Within DFT (r2SCAN), Ti on the Si site at the (114)[1-10] symmetric tilt grain boundary in C11b WSi2 (substituting on the most open Si site, one solute atom per 0.82 nm²) (remark: not checked against measurements) is found to have a segregation energy from a substitutional site in bulk WSi2 (negative if bound) of -1.40 eV. Within DFT-PBEsol, C-for-Si substitution at the CSL interface of tetragonal WSi2(110) and TiN(111) (Ti-terminated) (one solute atom per 0.71 nm², matched at 4:9 surface cells, rotated by 0.2°, TiN strained by 1.2% and 0.4%) (remark: not checked against measurements; an idealized interface, with no sites tried inside the TiN; the solute relaxes over 1 Å off that site) is found to have a segregation energy from a substitutional site in bulk WSi2 (negative if bound) (most stable site) of -1.75 eV.